At the GGA-PBEsol level, VW3CN3 (P3m1) shows a B0 of 385 GPa.
According to PET-OMAD-S (machine-learned potential), MoRuGe4 (P21/m) has a B0 of 158 GPa.
According to optPBE-vdW, ScTiSi (P4/nmm) has a B0 of 102 GPa.
According to GGA-PBEsol, RbNaSe (P4/nmm) has a B0 of 21 GPa.
At the GGA-PBEsol level, LaY5N6 (C2/m) shows a B0 of 162 GPa.
According to GGA-PBEsol, RbLi2AcBi2 (P-3m1) has a B0 of 23 GPa.
At the r²SCAN level, ordered Cd0.5Zn0.5Si0.5Ge0.5As2 (I-4) shows a B0 of 69 GPa.
According to PET-OMat-S (machine-learned potential), LiInMn4Rh6 (I4/mmm) has a B0 of 146 GPa.
At the PET-OMat-S (machine-learned potential) level, PtCuZn3 (C2/c) shows a B0 of 124 GPa.
According to PET-MAD-S 1.6 (machine-learned potential), BaPo (Fm-3m) has a B0 of 30 GPa.
According to PET-MAD-S 1.6+D3(BJ) (machine-learned potential), GaVO4 (C2/m) has a B0 of 157 GPa.
At the PET-MAD-S 1.6 (machine-learned potential) level, ordered YPTe0.25Se0.75 (Cm) shows a B0 of 74 GPa.
At the r²SCAN level, HfZr2AuN (P4/mmm) shows a B0 of 175 GPa.
According to SevenNet-l3i5 (machine-learned potential), Ni6Sn4InBi (Amm2) has a B0 of 107 GPa.
According to PET-OMat-S (machine-learned potential), SnGe3S6SeTe (R3m) has a B0 of 45 GPa.
At the PET-OMAD-S (machine-learned potential) level, Nb2In5 (P4/mbm) shows a B0 of 96 GPa.
At the EAM (force field) level, Ti8Ta4Co3Ni (I4/mmm) shows a B0 of 125 GPa.
At the r²SCAN level, SrRh3Zn2 (P6/mmm) shows a B0 of 127 GPa.
According to MACE-MPA-0 (machine-learned potential), PbFe2HfO6 (Pmn2_1) (remark: not the ground state) has a B0 of 160 GPa.
At the HSE level, YScAl2O6 (Pmn2_1) shows a B0 of 219 GPa.
According to PET-OMAD-S (machine-learned potential), ordered Mg0.25Cd0.5Zn0.25Te0.75S0.25 (Cm) has a B0 of 44 GPa.
At the EAM (force field) level, ordered Zr1.5Ti2.5AuAg (Imm2) (remark: doubtful: it relaxed to a cell whose proportions differ from the given one's by over 8%) shows a B0 of 108 GPa.
At the GGA-PBEsol level, BaSrRhGe (R3m) shows a B0 of 23 GPa.
At the PET-OMat-S (machine-learned potential) level, Ti2Ru4Ni2Al3Si (I4mm) shows a B0 of 191 GPa.
According to PET-OMat-S (machine-learned potential), SbP3 (R3) has a B0 of 26 GPa.
At the GGA-PBEsol level, MnFe3CoPd2Ni (C2/m) shows a B0 of 168 GPa.
At the SevenNet-0 (machine-learned potential) level, TiRhAs (F-43m) shows a B0 of 147 GPa.
At the GGA-PBEsol level, BaMgPtGe2 (I-4m2) shows a B0 of 71 GPa.
According to PET-MAD-S 1.6 (machine-learned potential), SiCN2 (Pmn21) has a B0 of 207 GPa.
According to rVV10, TaMo3ReS10 (Cm) has a B0 of 56 GPa.
At the MACE-MPA-0 (machine-learned potential) level, Zr2CoPt (Pmc21) shows a B0 of 144 GPa.
At the GGA-PBEsol level, AuCu2Zn (I4/mmm) shows a B0 of 155 GPa.